Simulation summary

[PBEsol] GaCs₃Cl₆ (Fm3̄m): energy of formation = -1.72 eV/atom
[PBE] HfGeSi₂O₈ (I4̄m2): energy of formation = -2.43 eV/atom
[SevenNet-l3i5 (machine-learned potential)] WMoCuAl5 (P4/mmm): energy of formation = -0.19 eV/atom
[MACE-MPA-0+D3(BJ) (machine-learned potential)] ordered HfS₀.₅Se₁.₅ (P3m1): energy of formation = -1.46 eV/atom
[PBE] Ti₃NbSi₄ (Pmmm): energy of formation = -0.48 eV/atom
[MACE-MPA-0 (machine-learned potential)] K₃Cl₂I (P6̄m2): energy of formation = -1.86 eV/atom
[PBE] AuYNa₂I₆ (Fm3̄m): energy of formation = -0.99 eV/atom
[LDA] FeHf2NbO8 (Cmm2): energy of formation = -3.16 eV/atom
[PBEsol] Zn2SSe (R3m): energy of formation = -0.73 eV/atom
[PET-OMat-S (machine-learned potential)] DyFePt4 (P-6m2): energy of formation = -0.57 eV/atom
[r2SCAN] ordered Zr₀.₂Hf₀.₈N (Immm) (remark: doubtful): energy of formation = -1.99 eV/atom
[PBE] YIn3Te4 (I422): energy of formation = -0.44 eV/atom